First-principles data

[rVV10] hexagonal bismuth selenide chloride in P6_3mc, with the lattice vectors of BiSeBr (remark: without LO-TO splitting): maximum zone-center phonon frequency (no LO-TO splitting) = 195 1/cm
[PET-MAD-S 1.6 (machine-learned potential)] BaSr2Ca3 in P4/mmm (remark: without LO-TO splitting): maximum zone-center phonon frequency (no LO-TO splitting) = 134 1/cm
[DFT (r2SCAN)] tetragonal Au4 Sc1 in I4/m, uniaxially strained by +2.4% along [110] (remark: without LO-TO splitting): maximum zone-center phonon frequency (no LO-TO splitting) = 216 1/cm
[DFT (PBEsol)] orthorhombic Cd2 Pb1 S3 in Imm2 (remark: without LO-TO splitting): maximum zone-center phonon frequency (no LO-TO splitting) = 285 1/cm
[DFT (PBEsol)] rhombohedral Cd1 Se4 Te1 Zn4 in R3m (remark: without LO-TO splitting): maximum zone-center phonon frequency (no LO-TO splitting) = 229 1/cm
[DFT (r2SCAN)] chalcopyrite ZnSiSb2, +1% biaxial strain in (100), no Poisson relaxation (remark: without LO-TO splitting): maximum zone-center phonon frequency (no LO-TO splitting) = 333 1/cm
[DFT (PBEsol)] La5YAu4Cd2 in I4mm (remark: without LO-TO splitting): maximum zone-center phonon frequency (no LO-TO splitting) = 135 1/cm
[DFT (r2SCAN)] Cs2Sb2OTe3 in P1 (remark: without LO-TO splitting): maximum zone-center phonon frequency (no LO-TO splitting) = 539 1/cm
[Stillinger-Weber (force field)] Cd2HgZnTe4 in Amm2 (remark: without LO-TO splitting): maximum zone-center phonon frequency (no LO-TO splitting) = 254 1/cm
[PET-OMat-S (machine-learned potential)] cubic Mo1 Zn4 Zr1 in F-43m, (111) biaxial strain, ε = -0.5% (remark: without LO-TO splitting): maximum zone-center phonon frequency (no LO-TO splitting) = 315 1/cm
[DFT (PBEsol)] SrW2O6 in C2/m, -0.5% biaxial strain in the (001) plane (remark: without LO-TO splitting): maximum zone-center phonon frequency (no LO-TO splitting) = 766 1/cm
[DFT (r2SCAN)] Y6C3Se2S in C2/m, +0.5% biaxial strain in the (001) plane (remark: without LO-TO splitting): maximum zone-center phonon frequency (no LO-TO splitting) = 457 1/cm
[rVV10] monoclinic Nb3 Se1 Te8 in C2/m, under +2.25% shear between [100] and [010] (remark: without LO-TO splitting): maximum zone-center phonon frequency (no LO-TO splitting) = 223 1/cm
[hybrid DFT (HSE06)] NiAs-type IrSn (remark: without LO-TO splitting): maximum zone-center phonon frequency (no LO-TO splitting) = 175 1/cm
[DFT (r2SCAN)] HgBe3S2Se2 in Pmm2, +0.8% biaxial strain in the (001) plane (remark: without LO-TO splitting): maximum zone-center phonon frequency (no LO-TO splitting) = 589 1/cm
[DFT-LDA] Ba2H3Cl in P-3m1 (remark: without LO-TO splitting): maximum zone-center phonon frequency (no LO-TO splitting) = 949 1/cm